First-principles data

gas-phase dissociative ionization e⁻ + SeMe(tBu) → Se(tBu)⁺ + CH3 + 2 e⁻ by r2SCAN-D4//ωB97X-D3(BJ) (remark: not checked against measurements) -> minimum energy thermochemically required for the reaction at 0 K 10.78 eV
gas-phase dissociative ionization e⁻ + Sb(NEtMe)2(OH) → Sb(NEtMe)2 + OH⁺ + 2 e⁻ by ωB97M-V//ωB97X-D3(BJ) (remark: not checked against measurements) -> minimum energy thermochemically required for the reaction at 0 K 16.63 eV